Relaxed structures from a DFT study of Cd on Ga's site next to Mg on Ga's site in GaP (F-43m)

They can include metastable forms, forms that only their symmetry keeps from distorting, and reference structures, such as a clean host or a free molecule. Many lattices were held, and may come from another functional. Learned potentials proposed many of the starting structures, and made any amorphous part.

A supercell with the defect (1 Cd, 106 Ga, 1 Mg and 108 P atoms, charge -1, net moment 1 μB), relaxed in HSE06:
216
Lattice="0 0 16.3558 0 16.3559 0 -16.3559 0 0" pbc="T T T"
Ga -5.438 0.001 0.014
Ga 0 0.001 0
Ga -8.173 2.728 0.004
Ga -2.722 2.726 0.003
Ga -10.903 5.463 0.012
Ga -5.447 5.45 0.007
Ga -8.173 8.18 0.008
Ga -2.724 8.178 0.002
Ga -10.902 10.894 0.012
Ga -5.449 10.908 0.002
Ga 0.001 10.906 -0.001
Ga -13.626 13.63 -0.001
Ga -2.726 13.63 -0.001
P -14.997 1.365 1.354
P -9.54 1.363 1.363
P -4.082 1.366 1.372
P -12.269 4.088 1.358
P -6.81 4.09 1.369
P -1.362 4.092 1.363
P -14.995 6.815 1.359
P -9.54 6.826 1.365
P -4.086 6.817 1.367
P -12.272 9.538 1.365
P -6.809 9.541 1.363
P -1.363 9.543 1.363
P -14.995 12.268 1.361
P -9.54 12.267 1.364
P -4.087 12.269 1.365
P -12.266 14.993 1.36
P -6.814 14.994 1.366
P -1.362 14.99 1.362
Ga -13.64 0.001 2.715
Ga -8.18 -0.001 2.734
Ga -2.725 0 2.725
Ga -10.907 2.727 2.725
Ga -5.457 2.72 2.737
Ga -0.003 2.726 2.722
Ga -13.633 5.449 2.719
Ga -2.729 5.449 2.729
Ga -8.178 5.461 2.718
Ga -10.907 8.18 2.721
Ga -5.451 8.178 2.729
Ga -0.002 8.177 2.724
Ga -13.632 10.907 2.724
Ga -8.178 10.898 2.719
Ga -2.727 10.906 2.726
Ga -10.901 13.634 2.73
Ga -5.454 13.63 2.729
Ga 0 13.63 2.726
P -12.29 1.364 4.069
P -6.822 1.363 4.101
P -1.373 1.366 4.082
P -15.001 4.092 4.08
P -9.544 4.111 4.068
P -4.093 4.088 4.093
P -12.276 6.825 4.072
P -6.812 6.814 4.089
P -1.367 6.816 4.086
P -14.998 9.545 4.084
P -9.539 9.531 4.079
P -4.088 9.542 4.088
P -12.27 12.266 4.086
P -6.816 12.251 4.075
P -1.365 12.269 4.087
P -14.996 14.992 4.086
P -9.545 14.994 4.096
P -4.086 14.993 4.085
Ga -10.92 0.024 5.445
Ga -0.015 0.001 5.439
Ga -13.636 2.732 5.445
Ga -8.21 2.738 5.447
Ga -0.007 5.449 5.447
Ga -10.91 5.471 5.431
Ga -13.638 8.176 5.443
Ga -10.91 10.884 5.435
Ga -0.003 10.907 5.449
Ga -8.168 13.618 5.444
Ga -2.738 2.72 5.458
Ga -5.46 5.445 5.46
Ga -8.178 8.175 5.451
Ga -2.729 8.177 5.451
Ga -5.452 10.905 5.452
Ga -13.626 13.636 5.456
Ga -2.73 13.63 5.454
Ga -5.465 16.338 5.465
P -15.018 1.366 6.787
P -9.618 1.432 6.762
P -4.102 1.363 6.823
P -12.3 4.147 6.78
P -6.818 4.082 6.819
P -1.369 4.089 6.811
P -15.01 6.825 6.805
P -9.541 6.814 6.812
P -4.089 6.814 6.813
P -12.274 9.529 6.806
P -6.812 9.536 6.812
P -1.363 9.54 6.809
P -9.541 12.231 6.785
P -14.996 12.265 6.811
P -4.075 12.251 6.815
P -6.794 14.931 6.792
P -12.265 14.99 6.817
P -1.367 14.994 6.814
Ga -10.944 2.782 8.126
Ga -13.644 0.021 8.154
Mg -8.205 0.049 8.207
Ga -2.734 0 8.18
Ga -5.447 2.739 8.211
Ga -0.003 2.727 8.173
Ga -8.182 5.444 8.183
Ga -13.65 5.471 8.17
Ga -2.718 5.461 8.178
Ga -10.907 8.173 8.174
Ga -5.451 8.175 8.178
Ga -0.008 8.179 8.173
Ga -13.649 10.88 8.17
Ga -8.178 10.898 8.177
Ga -2.719 10.898 8.177
Ga -10.928 13.559 8.157
Ga -5.445 13.619 8.167
Ga 0.001 13.633 8.178
P -12.342 1.453 9.442
P -1.363 1.363 9.54
P -15.02 4.117 9.534
P -9.541 4.083 9.542
P -4.067 4.112 9.545
P -12.27 6.814 9.54
P -6.812 6.815 9.541
P -1.365 6.827 9.54
P -15.005 9.529 9.542
P -9.541 9.534 9.54
P -4.079 9.532 9.539
P -12.298 12.224 9.539
P -6.786 12.232 9.54
P -1.364 12.267 9.54
P -9.539 14.774 9.538
P -14.988 14.994 9.535
P -4.097 14.995 9.545
P -6.762 1.434 9.62
Ga -16.35 -0.001 10.9
Ga -5.444 0.025 10.92
Cd -10.893 0.063 10.891
Ga -13.642 2.75 10.872
Ga -2.725 2.727 10.907
Ga -8.124 2.785 10.947
Ga -10.898 5.446 10.898
Ga -5.43 5.473 10.91
Ga -0.012 5.464 10.903
Ga -13.632 8.173 10.903
Ga -8.175 8.174 10.907
Ga -2.721 8.181 10.906
Ga -10.906 10.894 10.905
Ga -5.436 10.886 10.908
Ga -0.012 10.894 10.901
Ga -13.65 13.603 10.902
Ga -8.158 13.56 10.928
Ga -2.73 13.635 10.9
P -14.98 1.364 12.255
P -4.068 1.365 12.291
P -9.442 1.453 12.34
P -12.262 4.084 12.262
P -6.779 4.15 12.301
P -1.358 4.089 12.27
P -14.994 6.813 12.269
P -9.54 6.815 12.27
P -4.071 6.827 12.276
P -12.27 9.534 12.27
P -6.807 9.531 12.273
P -1.366 9.539 12.272
P -15.012 12.244 12.268
P -9.54 12.225 12.297
P -4.087 12.267 12.269
P -12.313 14.89 12.312
P -6.818 14.991 12.264
P -1.361 14.993 12.266
Ga -8.153 0.022 13.644
Ga -2.714 0.001 13.641
Ga -16.345 2.721 13.624
Ga -5.444 2.733 13.637
Ga -10.871 2.75 13.642
Ga -13.622 5.446 13.622
Ga -2.719 5.45 13.634
Ga -16.354 8.177 13.63
Ga -10.903 8.174 13.632
Ga -5.443 8.178 13.638
Ga -13.63 10.901 13.63
Ga -8.171 10.881 13.648
Ga -2.724 10.908 13.631
Ga -10.902 13.603 13.649
Ga -5.456 13.636 13.626
Ga 0.001 13.63 13.626
Ga -13.619 16.349 13.619
Ga -8.169 5.474 13.651
P -12.254 1.364 14.979
P -6.787 1.366 15.018
P -1.354 1.365 14.997
P -14.989 4.087 14.989
P -9.533 4.117 15.019
P -4.08 4.093 15.002
P -12.269 6.813 14.994
P -6.804 6.828 15.01
P -1.359 6.816 14.995
P -14.994 9.54 14.994
P -9.541 9.529 15.005
P -4.084 9.546 14.998
P -12.268 12.244 15.012
P -6.812 12.266 14.996
P -1.361 12.269 14.994
P -14.994 14.991 14.994
P -9.535 14.995 14.987
P -4.086 14.992 14.996
Ga -10.9 -0.001 16.35
Ga -13.623 2.72 16.345
Ga -16.353 5.449 16.353
Ga -13.63 8.177 16.354
Ga -8.179 13.634 16.354
